Computed values

Q: What does r2SCAN+D4 give for trigonal CO2 (space group P-3m1)?
A: The magnetic moment is 0.00 Bohr magnetons per atom.

Task: estimate the r2SCAN result for tetragonal AuInGa (space group P4/nmm).
Answer: magnetic moment 0.00 Bohr magnetons per atom

Q: What does r2SCAN+U give for monoclinic KDy2NiO5 (space group C2/m) (remark: 4f moments left out)?
A: The magnetic moment is 0.11 Bohr magnetons per atom.

Q: What does r2SCAN give for orthorhombic RbCu2VS4 (space group Ama2)?
A: The magnetic moment is 0.00 Bohr magnetons per atom.

Q: What does r2SCAN+rVV10 give for hexagonal RaTe (space group P63/mmc)?
A: The magnetic moment is 0.00 Bohr magnetons per atom.

Q: What does r2SCAN give for cubic Rb2KGaF6?
A: The magnetic moment is 0.00 Bohr magnetons per atom.

Task: estimate the r2SCAN result for orthorhombic Y2ZnGe (space group Amm2).
Answer: magnetic moment 0.20 Bohr magnetons per atom

Q: What does PBE give for hexagonal Y3CrAl3Ge2 (space group P-62m)?
A: The magnetic moment is 0.00 Bohr magnetons per atom.

Task: estimate the r2SCAN result for rhombohedral Fe4Co3Al (space group R-3m).
Answer: magnetic moment 1.92 Bohr magnetons per atom

Task: estimate the r2SCAN+rVV10 result for orthorhombic NiSeCl (space group Pmmn).
Answer: magnetic moment 0.00 Bohr magnetons per atom

Task: estimate the r2SCAN result for monoclinic BaZnH4 (space group P21/m).
Answer: magnetic moment 0.00 Bohr magnetons per atom

Task: estimate the r2SCAN+rVV10 result for hexagonal Mg2PtGe (space group P63/mmc).
Answer: magnetic moment 0.00 Bohr magnetons per atom

Q: What does r2SCAN give for hexagonal KNbSe2 (space group P63/mmc)?
A: The magnetic moment is 0.00 Bohr magnetons per atom.

Task: estimate the PBE result for cubic KBaHgBi (space group F-43m).
Answer: magnetic moment 0.00 Bohr magnetons per atom

Q: What does r2SCAN give for Na2O2 (space group Pa-3)?
A: The magnetic moment is 0.00 Bohr magnetons per atom.

Task: estimate the r2SCAN result for HfB2O5 (space group P4/nbm).
Answer: magnetic moment 0.00 Bohr magnetons per atom